Calculated properties

bilayer of GaSe-type Ga2SeTe (Se-Ga-Ga-Te from the bottom) on ZrSe2 sliding from AbC AbbA to AbC BccB stacking, stacking listed bottom to top, anions in uppercase, layers strained to a common in-plane lattice constant
functional: r2SCAN+rVV10
remark: not checked against measurements
interlayer binding energy (in AbC AbbA stacking): 16.15 meV/Å²
sliding barrier per unit cell out of AbC AbbA stacking: 24.59 meV per unit cell
sliding energy barrier per unit area out of AbC AbbA stacking: 1.912 meV/Å²
per-cell sliding energy barrier out of AbC BccB stacking: 7.89 meV per unit cell

lone Ti ad-atom on Ag(110)
functional: r2SCAN+rVV10
remark: the adatom is metastable, as it's lower once it enters or rearranges the surface
adatom–Ag bond length (shortest) at the most stable site: 2.72 Å
elevation above the unadsorbed surface's outermost atom at the energetically lowest site: 1.25 Å
Bader charge q in the most favorable site: 1.04 e
unsigned Hirshfeld spin moment of the adatom in its ground-state adsorption site: 1.95 Bohr magnetons

Rh(EtCp)(CO)2 adsorbed on Rh(111) precovered with 7.6 CO per nm², surface cell area 1.57 nm²
functional: rev-vdW-DF2
nearest-neighbour distance from adsorbate Rh to surface Rh: 2.61 Å
minimum bond length from adsorbed-species carbon to surface rhodium: 1.94 Å
longest intra-adsorbate C-C bond length: 1.54 Å
maximum Rh-C bond length within the adsorbate: 2.29 Å
internal C-O bond length of the adsorbate: 1.17 Å

amorphous Ir50Ta50, melt-quenched, atoms at rest
functional: LDA + Kubo-Greenwood on PBEsol geometries
remark: the same calculation in r2SCAN missed its lab check on glasses; a learned potential made the glass
electrical resistivity in the T → 0 limit: 165 μΩ cm

amorphous SiBCN with 8% H (modelled as Si28B24N54C8H10), reaction Si-N + CH3OH → Si-OCH3 + H-N of one molecule with one Si-N bond, at one 1.75 Å bond picked as typical, with the attacked Si bonded to 4 N, and the leaving N to 3 Si at angles of 99° and 125° to the bond
functional: transition-state theory on r2SCAN+rVV10
remark: not checked against measurements; the glass is a bond-switching model; other bonds change too; the attacked bond doesn't fully break; no tunnelling or back reaction
log10 of the pre-exponential factor in s⁻¹ at 25 °C, including the zero-point contribution: 12.0
log10 of the pre-exponential factor in s⁻¹ at 400 °C, including the zero-point contribution: 11.3
log10 of the pre-exponential factor in s⁻¹ at 900 °C, including the zero-point contribution: 11.1

a 5-atom Mg cluster on bare TiC(100), unreacted with the surface
functional: RPBE
remark: the same calculation in r2SCAN+rVV10 missed its lab check; a larger cell may hold a lower, longer shape
E(heaped or upright) − E(flat-lying): 0.12 eV

alpha-cristobalite SiO2 (101) surface carrying 4.9 × 10¹⁴ single silanols/cm², band of the bend of CH bonded to two C and Ru (mixed with the Si-O stretch of OH bonded to Ru and Si; the 5th highest in wavenumber of 5 such; 7 modes per cell) at the reacting site before the step O-Ru(C5H5)* + H2O → O-Ru(OH)* + CpH (earlier: RuCp2 binds at O-H and loses Cp as CpH), cell area 1.6 nm²
functional: r2SCAN+rVV10
remark: not checked against measurements
surface-normal component of the infrared intensity per cell: 83 km/mol

Ag₁ on bare wurtzite ZnO(10-10)
functional: transition-state theory on HSE06//r2SCAN+rVV10 with r2SCAN+rVV10's prefactor
remark: the same calculation in r2SCAN+rVV10 missed its lab check on barriers
adatom hop rate per path along the easy diffusion direction at 25 °C: 7.2e+09 s⁻¹
adatom hop rate per path along the easy diffusion direction at 100 °C: 1.9e+10 s⁻¹

zinc-blende ZnS in F-43m, Sc on Zn's site, net spin 0 μB at charge +1 and 1 μB at charge 0
functional: DFT (r2SCAN)
ΔQ (+1/0): 1.55 amu^½ Å
maximum atomic displacement between charge states +1 and 0: 0.07 Å

AlSb in F-43m, interstitial O, neutral, 1e20 defects/cm³
functional: r2SCAN + T-matrix and Boltzmann transport
remark: this method missed its lab check; rough, as an atom is too loosely held to be harmonic
relative reduction in κ_ph (300 K): 59 %
additional thermal resistivity at 300 K: 23 m K/kW

reaction of HF with SiH2(GeH3)–GeH3 (model compound for SiGe) that cleaves the Si–Ge linkage in aqueous solution, no extra explicit H2O, [etchant] = 1 M, direct route, no adduct
functional: ωB97M-V/SMD//B3LYP-D4
remark: this method missed its lab check; ωB97M-V's barriers for Ge and SiGe are far above those from measured etch rates
ΔG‡ component at 25 °C from the electronic energy in vacuum: 196.5 kJ mol⁻¹
continuum solvation correction ΔΔG_solv to the free-energy barrier at 25 °C: -33.9 kJ mol⁻¹
ZPE part of the Gibbs barrier (25 °C): -3.3 kJ mol⁻¹
thermal enthalpy correction to ΔG‡ (excluding ZPE) at 25 °C: -1.4 kJ mol⁻¹
activation entropy term −TΔS‡ at 25 °C: 30.0 kJ mol⁻¹

wurtzite AlN in P63mc, Mo on Al's site, charge 0, spin 1/2, about Cs symmetry, nucleus: Al with 4 N at 1.87 to 1.91 Å, 3.3 Å from the atom with the most spin, mean of 2 alike
functional: hybrid DFT (HSE06)
remark: the ground state is unsure; the isotropic part lacks core polarization
isotropic ²⁷Al HFCC: 6.65 MHz
²⁷Al anisotropic hyperfine constant b (A∥ = a + 2b): 0.90 MHz